Task: estimate the optB86b-vdW on r2SCAN geometries result for a Mo atom occupying a Sc lattice site (Mo$_\text{Sc}$) in AlSc (Pm$\bar{3}$m) (element-rich limits at μ$_{i}$ = μ$_{i}$(pure element) or where a vacancy formation energy reaches zero, other compounds neglected) (remark: not checked against measurements).
Answer: defect formation energy of dissolved Mo, Sc-rich chemical potentials, bulk Mo reference 1.76 eV and defect formation energy of dissolved Mo, Al-rich chemical potentials, bulk Mo reference 0.81 eV

Q: What does DD-r2SCAN give for the La–Li complex (La$_\text{Hf}$–Li$_\text{i}$) in baddeleyite-type HfO$_{2}$ (most favourable atomic arrangement for each defect charge) (remark: the supercell may bias an open shell's anisotropy; not checked against measurements)?
A: The gradient of formation energy against tensile biaxial strain, (001) plane, charge +1, p-type limit (E$_{F}$ at VBM) is -264 meV/% and the strain coefficient of the formation energy for uniaxial stress along [100], tension positive, charge state q = +1, E$_{F}$ = VBM is -64 meV/%.

Task: estimate the PBEsol ΔSCF on r2SCAN geometries result for the Ge–Ge complex (Ge$_\text{La}$–Ge$_\text{La}$) in hexagonal La$_{2}$O$_{3}$ (charge -2, on the O site with 4 La at 2.37 to 2.45 Å, atom: Ge with 3 O at 1.83 to 2.10 Å, part of the defect) (remark: such values missed their lab check).
Answer: Ge 2p core-level binding energy shift relative to substitutional Ge on the La site in charge state +1 -1.41 eV

Task: estimate the r2SCAN molecular dynamics result for one impact of a neutral 25 eV Ar atom on rearranged form of amorphous SiO2 with OH (incident along the normal, on a line that passes 1.06 Å from O 2.2 Å below the top and 1.50 Å from Si 2.4 Å below the top, slab at 0 K, at the moment of the greatest force on the projectile) (remark: the total energy wasn't well conserved; one trajectory, not a mean; a learned potential made the glass).
Answer: kinetic energy (KE) of the impinging particle 14.64 eV

Q: What does r2SCAN on HSE06 geometries give for the Si–Si complex (Si$_\text{Zr}$–Si$_\text{Zr}$) in monoclinic O$_{2}$Zr (charge +1, spin 1/2, about C1 symmetry, nucleus: O with 2 Si at 1.66 to 1.88 Å and 1 Zr at 2.37 Å, 4.26 Å from the atom with the most spin) (remark: in a test radical the isotropic part was over 25% off the all-electron value)?
A: The isotropic ¹⁷O hyperfine constant A$_{iso}$ is -3.92 MHz and the A$_{dip}$(¹⁷O) (A∥ = A$_{iso}$ + 2A_dip) is -4.80 MHz.

Task: estimate the HSE06 on r2SCAN+rVV10 geometries result for monoclinic (P21/c) Hf0.5Zr0.5O2 with Ba on 3.12% of the cation sites and compensating vacancies on 1.56% of the O sites (clamped to the polar phase's (001) plane at -3% biaxial strain, in its own lowest orientation, one quasi-random Zr16Hf15BaO63 cell) (remark: not checked against measurements).
Answer: total energy difference with respect to the Pca2_1 ferroelectric film -36.7 meV per formula unit

Q: What does a collision-limit estimate on r2SCAN-D4//PBE0-D3(BJ) give for the gas-phase reaction [In(OMe)]2 → 2 In(OMe) (remark: not checked against measurements)?
A: The upper-limit estimate of log10(k$_{∞}$ / s⁻¹) at T = 200 °C is 1.1.

Q: What does TASK on r2SCAN geometries give for the F-43m GaSb host with cadmium incorporated at 3.12% of the gallium lattice positions (5.5×10²⁰ cm⁻³) (periodic dopant array, charge state q = 0, cell fixed to the undoped r2SCAN+rVV10 lattice, no SOC) (remark: not checked against measurements)?
A: The distance of E$_{F}$ below the VB edge is 0.260 eV and the E$_{C}$ − E$_{F}$ is 1.125 eV.